Simulation summary

When HfTiTe4 (space group P2/m) is calculated with rev-vdW-DF2, the volume per atom is 28.1 A^3/atom.
We ran PET-OMat-S (machine-learned potential) on Co3Pd2Si5 (space group P4/mmm) (remark: without LO-TO splitting) and found that its ω_max(Γ) is 365 1/cm.
We ran rigid-ion Morse (force field) on lime (CaO) (-1.2% axial strain in the [110] direction) and found that its strain-induced change in total energy is 0.866 meV/atom and its uniaxial stress (+ tensile, − compressive) is -1.695 GPa.
When TaPt2S2Se4 (space group P3m1) (fixed TaSn2S2Se4 cell) is calculated with TASK, the density of states N(E) averaged over approximately EF ± 0.2 eV is 0.244 states/eV per atom.
We ran r2SCAN meta-GGA on MgPb3S2SeTe (space group I4mm) (-0.8% axial strain in the [110] direction) and found that its calculated min. direct gap is 0.985 eV.
We ran r²SCAN+D3(BJ)-ATM+SOC on Li3MgIr4Zn4 (space group Cm) and found that its E_form is -0.24 eV per atom.
We ran r2SCAN meta-GGA on Pd4AgAu2 (space group C2/m) and found that its E_form is -0.08 eV per atom.
We ran SevenNet-l3i5 (machine-learned potential) on Y2Ag5Si2 (space group P4/mmm) and found that its bulk modulus is 83 GPa.
When LaHfPO6 (space group P312) is calculated with HSE06 hybrid DFT, the electron band mass is 0.61 m0.
We ran r2SCAN meta-GGA on BaSr2FeO5 (space group Immm) (collinear AFM, moments changing sign from one (110) plane to the next) and found that its largest on-site spin moment is 3.379 μB.
We ran r2SCAN meta-GGA on RuCuO3 (space group R-3) (remark: doubtful: a missing or small moment may come from starting with too little spin, or none) and found that its density of states N(E) averaged over approximately EF ± 0.2 eV is 0.681 states/eV per atom.
We ran HSE06 hybrid DFT on Fe5Pt4Ni (space group P4/mmm) and found that its volume per atom is 13.8 A^3/atom.
When SiO2 (space group Ama2) is calculated with DFT (PBEsol), the lowest photon energy hν with α ≥ 10 μm⁻¹ is 7.693 eV, the R at 589 nm is 4.198 %, the RI at 589 nm is 1.515, the extinction coefficient κ (λ = 589 nm) is 0.000, the RI at 193 nm is 1.695 and the extinction coefficient κ (λ = 193 nm) is 0.003. In experiments on SiO2 (phase not stated), the refractive index is 1.55 (mean index).
We ran r2SCAN meta-GGA on Au8In (space group I4/mmm) (fixed Pd8In cell) and found that its calculated band gap is 0.00 eV.
We ran HSE06 hybrid DFT on Sc2PtCu2 (space group I4/mmm) (-2.4% axial strain in the [110] direction) and found that its density of states N(E) averaged over approximately EF ± 0.2 eV is 0.341 states/eV per atom.
When Zn7Ni (space group Fm-3m) is calculated with PBEsol+SOC, the calculated band gap is 0.00 eV.
When CaLa2PbO6 (space group R-3) is calculated with r2SCAN meta-GGA, the elastic modulus C13 is 36.90 GPa, the elastic modulus C33 is 115.7 GPa, the elastic modulus C44 is 39.68 GPa, the Poisson's ratio (Voigt–Reuss–Hill average) is 0.269, the polycrystalline longitudinal sound velocity is 4.769 km/s and the isotropic aggregate VS is 2.680 km/s.
When CI3F (space group Pnma) (fixed CBr3F cell) is calculated with r²SCAN+D3(BJ), the avg. NN distance rNN is 1.828 Å and the average distance from the I site to the atoms in its nearest-neighbour shell is 2.144 Å.
When Al3BNP3 (space group Cm) (+2% biaxial strain parallel to (010)) is calculated with revM06, the calculated band gap is 2.11 eV.
We ran DFT (PBEsol) on WNi4Ag3 (space group I4/mmm) and found that its E_form is 0.23 eV per atom.
We ran GW (G₀W₀@r²SCAN) on Y2InGaAl3P7 (space group Cm) and found that its calculated band gap is 2.06 eV.
We ran WC on CoBi2O6 (space group P-31m) and found that its density of states N(E) averaged over approximately EF ± 0.2 eV is 0.409 states/eV per atom, its degree of spin polarisation around EF is -92.55 % and its largest on-site spin moment is 2.606 μB.
We ran DFT-LDA on Pb2YNbO6 (space group C2/m) (+2.4% biaxial strain parallel to (001)) and found that its strain-induced change in total energy is 9.597 meV/atom and its mean in-plane normal stress in the tension-positive convention is 4.656 GPa.
When Ba5AgZn4 (space group P4/mmm) is calculated with DFT (PBEsol), the lowest ω_opt(Γ) (< 0 if imaginary) is 29.11 1/cm.